compound & case & method & remark & result \\
\hline
methylated amorphous SiO2 (a model of SiOCH), with 2.8 Si-CH3 and 1.4 OH per nm², carrying the product of O-H* + Mo(MeCp)(CO)2(NO) → O-Mo(CO)2(NO)* + MeCpH & reaction Mo(CO)2(NO)* + H2 → Mo(CO)(NO)(H2)* + CO, supercell area of 1.45 nm² & r2SCAN+rVV10 & not checked against measurements; a lower path may exist; one patch of a glass that a learned potential made; the slab may have a lower form & activation barrier (from the adsorbed state) 1.93 eV; transition-state energy (relative to the separated reactants) 1.88 eV \\
TiN(111), with a full layer of O in the places of the next N, and H on one O in three, carrying the product of O-H* + Ru(dmbd)(CO)3 → O-Ru(CO)3(dmbd·H)* & reaction Ru(CO)3(dmbd·H)* + H2 → Ru(CO)2(dmbd·H)(H2)* + CO, supercell area of 0.93 nm² & RPBE//r2SCAN+rVV10 & not checked against measurements; includes a rearrangement of the surface & activation barrier (from the adsorbed state) 0.61 eV \\
amorphous HfO$_2$ surface bearing 6.7 OH groups per nm² & reaction O-H* + SiCl4 → O-SiCl3* + HCl, supercell area of 1.19 nm² & r2SCAN+rVV10 & one patch of a glass that a learned potential made & length of the new Si-O bond in the product 1.57 Å \\
hydroxylated wurtzite ZnO(0001), with 5.6 bridging OH per nm² & reaction O-H* + HfCl4 → O-HfCl3* + HCl at a full inhibitor layer of butanethiol (bound by BuSH + OH* → C4H9S* + H2O; 5.5 per nm²), less one molecule per cell,, 1.44 nm² cell & r2SCAN+rVV10 & not checked against measurements; from a constrained structure, not a true saddle; the polar slab has an unscreened field; the top may be a constrained point on the way into the layer & transition-state energy (relative to the separated reactants) -0.20 eV; shift of the transition-state energy by the inhibitor (inhibited less uninhibited surface, each at its best site) 2.66 eV \\
adsorbate-free (010) face of NiSi (Miller indices referred to the Pnma cell with b shortest) & tetrakis(ethylmethylamido)hafnium adsorbed, supercell area of 2.26 nm² & r2SCAN+rVV10 & the slab has a lower form & change in the cell's dipole moment on adsorption (positive if its positive end points outward) 1.70 e Å; change in work function on adsorption -1.36 eV; zero-point correction to the adsorption energy 0.21 eV; harmonic entropy of adsorption (250 °C, 1 bar) -330 J/(mol K) \\
clean W(110) & reaction Hf(NMe2)4 → C8H23HfN4* + H* (by C-H scission; Hf(NMe2)4 = tetrakis(dimethylamido)hafnium) at a full inhibitor layer of FC6H4NH2 (bound by FC6H4NH2 → C6H5NF* + ½ H2; 2.7 per nm²), 1.48 nm² supercell, gas pressure 10 Pa & transition-state theory on optB88-vdW//r2SCAN+rVV10 & not checked against measurements; a product has no bond to the surface, and might desorb; other bonds change too; with estimated vibrations & log10 of the reverse rate constant in s⁻¹ (250 °C) -1.2 \\
amorphous TiO2 with 4.1 OH per nm², carrying the product of O-H* + MoOCl4 → O-MoOCl3* + HCl & reaction MoOCl3* + H2 → MoHCl3(OH)*, 1.46 nm² cell, gas at 10 Pa & transition-state theory on HSE06-D3(BJ)//r2SCAN+rVV10 & not checked against measurements; one patch of a glass that a learned potential made; with estimated vibrations & log10 of the rate constant of the reaction from the adsorbed state in s⁻¹ (250 °C) -6.0 \\
amorphous Al$_2$O$_3$ surface bearing 7.2 OH groups per nm² & reaction O-H* + MoO2Cl2 → O-MoO2Cl* + HCl at a full inhibitor layer of octylphosphonic acid (bound by OctPO3H2 → OctPO3H2*; 4.5 per nm²), less one molecule per cell,, 1.11 nm² supercell, gas pressure 10 Pa & transition-state theory on optB88-vdW//r2SCAN+rVV10 & not checked against measurements; from a constrained structure, not a true saddle; one patch of a glass that a learned potential made; the reference layer relaxed to a lower form; the slab has a lower form; the top may be a constrained point on the way into the layer; with estimated vibrations & log10 of the net rate per site in s⁻¹, ignoring competing reactions (250 °C) -2.5; log10 of the net rate per site in s⁻¹, ignoring competing reactions (400 °C) -2.0; log10 of the net rate per site in s⁻¹, ignoring competing reactions (550 °C) -1.7 \\
hydroxylated hexagonal La2O3(0001), with 10.0 OH per nm² & reaction O-H* + MoCl5 → O-MoCl4* + HCl at a full inhibitor layer of aniline (bound by aniline + OH* → C6H6N* + H2O; 3.3 per nm²), less one molecule per cell,, 1.20 nm² cell & rev-vdW-DF2//r2SCAN+rVV10 & not checked against measurements; other bonds change too; the slab has a lower form; the surface has many forms, and lower ones may exist & reaction energy (from the separated reactants to the separated products) -1.61 eV \\
AlN(0001), with NH2 on three in four of the top Al atoms and NH3 on the rest, carrying the product of Ru(chd)(CO)3 → Ru(chd)(CO)2* + CO & H2 adsorbed, 1.00 nm² cell & HSE06-D3(BJ)//r2SCAN+rVV10 & not checked against measurements; the polar slab has an unscreened field & molecular adsorption energy (negative if bound) -0.26 eV \\
clean Cu(111) & reaction C8H18O3P* + H2 → OctPO3H2 + H* at a full inhibitor layer of octylphosphonic acid (bound by OctPO3H2 → PC8H18O3* + ½ H2; 5.4 per nm²), supercell area of 1.48 nm² & rev-vdW-DF2//r2SCAN+rVV10 & r2SCAN+rVV10 missed its lab check on layers' densities and losses & reaction energy (from the separated reactants to the adsorbed products) 0.38 eV \\
bare Ru(0001) & reaction [C3H3N2]* + HfCl4 → Cl* + [C3H3N2]HfCl3* at a full inhibitor layer of imidazole (bound by imidazole → C3H3N2* + ½ H2; 4.4 per nm²), 1.57 nm² cell, gas at 10 Pa & transition-state theory on optB88-vdW//r2SCAN+rVV10 & not checked against measurements; from a constrained structure, not a true saddle; the top may be a constrained point on the way into the layer; with estimated vibrations & Arrhenius activation energy of the reaction from the adsorbed state (250 °C) 1.02 eV; log10 of the rate constant of the reaction from the adsorbed state in s⁻¹ (250 °C) 3.3; log10 of the reverse rate constant in s⁻¹ (250 °C) 1.1; log10 of the forward rate per site in s⁻¹, ignoring the reverse reaction (250 °C) 3.2 \\
a-Si$_3$N$_4$ with 4.3 NH$_2$/nm² and 4.3 NH/nm² & reaction Ru(acac)2(CO)2 → RuC12H14O6* (in which the surface's Si-N bond parts; Ru(acac)2(CO)2 = bis(acetylacetonato)dicarbonylruthenium), supercell area of 2.33 nm² & r2SCAN+rVV10 & not checked against measurements; its edge-sharing tetrahedra may be unusually reactive; one patch of a glass that a learned potential made; the slab has a lower form & reaction energy (from the separated reactants to the adsorbed products) -0.84 eV \\
amorphous MoO3 with 4.1 OH per nm² (a model of molybdenum's native oxide) & reaction O-H* + HfCl4 → O-HfCl3* + HCl at a full inhibitor layer of bis(dimethylamino)dimethylsilane (bound by SiMe2(NMe2)2 + H* → SiC4H12N* + C2H7N; 2.0 per nm²), 1.46 nm² cell & optB88-vdW//r2SCAN+rVV10 & not checked against measurements; from a constrained structure, not a true saddle; one patch of a glass that a learned potential made; the products lie above the transition state; the top may be a constrained point on the way into the layer & transition-state energy (relative to the separated reactants) -0.86 eV; shift of the transition-state energy by the inhibitor (inhibited less uninhibited surface, each at its best site) -0.20 eV \\
Mo(110), with half a layer of O in threefold hollows (2×1) & reaction Ru(EtCp)2 → C14H17Ru* + H* (by C-H scission, with the H going to the surface's O; Ru(EtCp)2 = bis(ethylcyclopentadienyl)ruthenium), 1.12 nm² cell, gas at 10 Pa & transition-state theory on optB88-vdW//r2SCAN+rVV10 & r2SCAN+rVV10 missed its lab check on sticking probabilities; crowded by its periodic images; with estimated vibrations & log10 of the rate constant of the reaction from the adsorbed state in s⁻¹ (250 °C) 8.0 \\
bare Ge(100), with buckled dimers (p(2×2)) & reaction PH2(tBu) → PH2* + tBu* (PH2(tBu) = (tert-butyl)phosphine), 1.28 nm² cell & optB88-vdW//r2SCAN+rVV10 & not checked against measurements & reaction energy (from the separated reactants to the adsorbed products) -1.45 eV \\
bare W-terminated (0001) surface of WC & reaction Hf(NEtMe)4 → C12H31HfN4* + H* (by C-H scission; Hf(NEtMe)4 = tetrakis(ethylmethylamido)hafnium), supercell area of 0.88 nm² & r2SCAN+rVV10 & this method missed its lab check on barriers; a lower, reacted state exists; crowded by its periodic images & activation barrier (from the adsorbed state) 0.41 eV \\
bare TaN(100), cubic phase, distorted & aniline adsorbed, supercell area of 1.54 nm² & optB88-vdW//r2SCAN+rVV10 & not checked against measurements; a structure isn't fully relaxed; its electronic state is in doubt; the ideal slab's distortion is peculiar to this cell & molecular adsorption energy (negative if bound) -2.14 eV \\
amorphous WO3 with 4.1 OH per nm² (a model of tungsten's native oxide), carrying the product of O-H* + Ru(C6H6)(chd) → O-Ru(C6H6)(chd·H)* & reaction Ru(C6H6)(chd·H)* + H2 → Ru(chd·H)(H2)* + C6H6 (with the co-reactant's H-H bond parted), supercell area of 1.46 nm² & rev-vdW-DF2//r2SCAN+rVV10 & not checked against measurements; a higher saddle may lie on the way; a lower path may exist; an unconfirmed saddle; one patch of a glass that a learned potential made & activation barrier (from the adsorbed state) 0.42 eV; transition-state energy (relative to the separated reactants) 0.33 eV \\
disordered RuO$_2$/Ru(0001) with 3.8 OH nm⁻², a stand-in for ruthenium's native oxide & reaction Mo(NMe2)4 → C8H23MoN4* + H* (by C-H scission; Mo(NMe2)4 = tetrakis(dimethylamido)molybdenum), supercell area of 1.57 nm² & r2SCAN+rVV10 & this method missed its lab check on barriers; one patch of a glass that a learned potential made & transition-state energy (relative to the separated reactants) -3.09 eV \\
Si$_{0.5}$Ge$_{0.5}$(100)-(2×1) with the dangling bond of each dimer atom saturated by one H & reaction B2H6 → B2H5* + H* (opening one of the surface's Si-Ge bonds), supercell area of 1.22 nm² & HSE06-D3(BJ)//r2SCAN+rVV10 & not checked against measurements; one random arrangement of the alloy & reaction energy (from the separated reactants to the adsorbed products) -0.04 eV \\